With r²SCAN+U, we obtain for MnIn2F8 (space group C2/m) an electrons per atom (filled shells, Mn 3d) of 5.1, a band centre from the valence band top (filled shells, Mn 3d) of -1.81 eV, an electrons per atom (filled shells, In 5s) of 0.4, a band centre from the valence band top (filled shells, In 5s) of -7.08 eV, an electrons per atom (filled shells, In 5p) of 0.5 and a band centre from the valence band top (filled shells, In 5p) of -5.44 eV.
With r²SCAN, we obtain for Ti4Zn3Al2 (space group C2/m) an electrons per atom (filled shells, Ti 3d) of 3.1, a band centre from the Fermi level (filled shells, Ti 3d) of -1.47 eV, an electrons per atom (filled shells, Zn 3d) of 9.9, a band centre from the Fermi level (filled shells, Zn 3d) of -7.40 eV, an electrons per atom (filled shells, Al 3p) of 2.9 and a band centre from the Fermi level (filled shells, Al 3p) of -3.01 eV.
With r²SCAN+rVV10, we obtain for Cs2HgNpCl6 (space group Pmmn) an electrons per atom (filled shells, Cs 5p) of 6.0, a band centre from the valence band top (filled shells, Cs 5p) of -7.49 eV, an electrons per atom (filled shells, Hg 5d) of 10, a band centre from the valence band top (filled shells, Hg 5d) of -4.04 eV, an electrons per atom (filled shells, Np 6d) of 2.2 and an electrons per atom (filled shells, Np 5f) of 3.9.
Calculations on Ta2Fe3Ir (space group P63/mmc) with r²SCAN yield an electrons per atom (filled shells, Ta 5d) of 4.1, a band centre from the Fermi level (filled shells, Ta 5d) of -2.68 eV, an electrons per atom (filled shells, Fe 3d) of 6.7, a band centre from the Fermi level (filled shells, Fe 3d) of -3.02 eV, an electrons per atom (filled shells, Ir 5d) of 7.9 and a band centre from the Fermi level (filled shells, Ir 5d) of -4.13 eV.
Calculations on NaAgS2O3·H2O (space group Pc) with r²SCAN yield an electrons per atom (filled shells, Ag 4d) of 9.9, a band centre from the valence band top (filled shells, Ag 4d) of -2.93 eV, an electrons per atom (filled shells, H 1s) of 0.3, a band centre from the valence band top (filled shells, H 1s) of -8.66 eV, an electrons per atom (filled shells, S 3p) of 3.0 and a band centre from the valence band top (filled shells, S 3p) of -4.34 eV.
Calculations on Zr2Ni9Sb (space group P4/mmm) with r²SCAN yield an electrons per atom (filled shells, Sb 5p) of 3.6 and a band centre from the Fermi level (filled shells, Sb 5p) of -5.43 eV.
Calculations on Pt (space group Im-3m) with r²SCAN yield an electrons per atom (filled shells, Pt 5d) of 8.9 and a band centre from the Fermi level (filled shells, Pt 5d) of -3.08 eV.
Calculations on C8H5F3O2 (space group P21/c) with r²SCAN+rVV10 yield an electrons per atom (filled shells, F 2p) of 5.3 and a band centre from the valence band top (filled shells, F 2p) of -5.34 eV.
Calculations on Sc3Ni2Sn4 (space group C2/m) with r²SCAN yield an electrons per atom (filled shells, Sn 5p) of 3.1 and a band centre from the Fermi level (filled shells, Sn 5p) of -3.01 eV.
With r²SCAN+U, we obtain for Li3W(PO4)2 (space group C2/m) an electrons per atom (filled shells, W 5d) of 4.0, a band centre from the valence band top (filled shells, W 5d) of -2.51 eV, an electrons per atom (filled shells, P 3p) of 1.1, a band centre from the valence band top (filled shells, P 3p) of -6.76 eV, an electrons per atom (filled shells, O 2p) of 5.1 and a band centre from the valence band top (filled shells, O 2p) of -4.49 eV.
Calculations on CrMnFeGa (space group F-43m) with r²SCAN yield an electrons per atom (filled shells, Cr 3d) of 5.1, a band centre from the Fermi level (filled shells, Cr 3d) of -2.50 eV, an electrons per atom (filled shells, Mn 3d) of 5.6, a band centre from the Fermi level (filled shells, Mn 3d) of -2.89 eV, an electrons per atom (filled shells, Fe 3d) of 6.9 and a band centre from the Fermi level (filled shells, Fe 3d) of -1.87 eV.
With r²SCAN, we obtain for TiV4Fe (space group C2/m) an electrons per atom (filled shells, Ti 3d) of 2.9, a band centre from the Fermi level (filled shells, Ti 3d) of -1.66 eV, an electrons per atom (filled shells, V 3d) of 4.0, a band centre from the Fermi level (filled shells, V 3d) of -1.41 eV, an electrons per atom (filled shells, Fe 3d) of 6.8 and a band centre from the Fermi level (filled shells, Fe 3d) of -2.36 eV.
Calculations on PtAg3 (space group R-3m) with r²SCAN yield an electrons per atom (filled shells, Pt 5d) of 9.1, a band centre from the Fermi level (filled shells, Pt 5d) of -2.76 eV, an electrons per atom (filled shells, Ag 4d) of 9.9 and a band centre from the Fermi level (filled shells, Ag 4d) of -4.76 eV.
With r²SCAN+U, we obtain for AgCu3O4 (space group P42/m) an electrons per atom (filled shells, Ag 4d) of 9.5, a band centre from the valence band top (filled shells, Ag 4d) of -4.12 eV, an electrons per atom (filled shells, Cu 3d) of 9.2, a band centre from the valence band top (filled shells, Cu 3d) of -4.11 eV, an electrons per atom (filled shells, O 2p) of 5.1 and a band centre from the valence band top (filled shells, O 2p) of -3.84 eV.
Calculations on C14H17NO3 (space group P-1) with r²SCAN+rVV10 yield an electrons per atom (filled shells, N 2p) of 3.7 and a band centre from the valence band top (filled shells, N 2p) of -5.94 eV.
With r²SCAN+rVV10, we obtain for C5H3BrO2 (space group P21/c) an electrons per atom (filled shells, Br 4p) of 5.0 and a band centre from the valence band top (filled shells, Br 4p) of -2.39 eV.